{"formula": "HfNb2C3", "sg": "P-3m1", "case": "(10-11) surface, ending in half a plane of C over Nb, C and Hf", "xc": "r²SCAN", "outer atoms move out from slab middle (C) [Å]": -0.10}
{"formula": "C15 LaRh2", "sg": "Fd-3m", "case": "(111) surface, ending in half a plane of Rh over La", "xc": "r²SCAN", "outer atoms move out from slab middle (Rh) [Å]": -0.09}
{"formula": "cubic Laves phase TmIr₂(111) slab", "case": "terminated by a half layer of Ir over Tm", "xc": "r²SCAN", "outer atoms move out from slab middle (Ir) [Å]": -0.07}
{"formula": "Hf₃NbC₄(01-12) slab", "sg": "R-3m, No. 166", "case": "terminated by a half layer of C over a half layer of Hf, a half layer of C and HfNb", "xc": "r²SCAN", "outer atoms move out from slab middle (C) [Å]": -0.23}
{"formula": "HfTi₂Pt₄Sb₄(101) slab", "sg": "I-42m, No. 121", "case": "terminated by a half layer of Sb over Pt", "xc": "r²SCAN", "outer atoms move out from slab middle (Sb) [Å]": -0.18}
{"formula": "BaZn₂O₃(011) slab", "sg": "Immm, No. 71", "case": "terminated by a half layer of Ba over O", "xc": "r²SCAN", "outer atoms move out from slab middle (Ba) [Å]": -0.30}
{"formula": "CeCd(211) slab", "sg": "P4/mmm, No. 123", "case": "terminated by CeCd over CeCd", "xc": "r²SCAN", "outer atoms move out from slab middle (Cd) [Å]": -0.25, "outer atoms move out from slab middle (Ce) [Å]": -0.18}
{"formula": "body-centered cubic vanadium metal(100) slab", "case": "terminated by V over V", "xc": "r²SCAN", "outer atoms move out from slab middle (V) [Å]": -0.17}
{"formula": "BaF3", "sg": "Pmmn", "case": "(010) surface, ending in F over BaF", "xc": "r²SCAN", "outer atoms move out from slab middle (F) [Å]": -0.02}
{"formula": "Sc₄TeS₂(100) slab", "sg": "Cmcm, No. 63", "case": "terminated by Sc₄TeS₂ over Sc₄TeS₂", "xc": "r²SCAN", "outer atoms move out from slab middle (Te) [Å]": 0.20, "outer atoms move out from slab middle (S) [Å]": 0.04}
{"formula": "RbHg₂(101) slab", "sg": "Imma, No. 74", "case": "terminated by 2 Hg over Rb", "xc": "r²SCAN", "outer atoms move out from slab middle (Hg) [Å]": -0.08}
{"formula": "hexagonal antiperovskite Ba₃SbN(10-10) slab", "case": "terminated by Sb over Ba", "xc": "r2SCAN+rVV10", "outer atoms move out from slab middle (Sb) [Å]": -0.33}
{"formula": "MnFe(BO₃)₂(011) slab", "sg": "P-1, No. 2", "case": "terminated by 2 O over MnFeB₂O₂", "xc": "r2SCAN+U", "outer atoms move out from slab middle (O) [Å]": -0.02}
{"formula": "Nb10Si6C", "sg": "P-31m", "case": "(10-10) surface, ending in 2 Si over 2 Nb", "xc": "r²SCAN", "outer atoms move out from slab middle (Si) [Å]": -0.01}
{"formula": "bismuth disulfide(311) slab", "sg": "C2/m, No. 12", "case": "terminated by S over S and Bi", "xc": "r2SCAN+rVV10", "outer atoms move out from slab middle (S) [Å]": 0.02}
{"formula": "Sr₃Ru₂O₉(110) slab", "sg": "P-1, No. 2", "case": "terminated by O over Sr₂O₄, O and 2 O", "xc": "r²SCAN", "outer atoms move out from slab middle (O) [Å]": -0.48}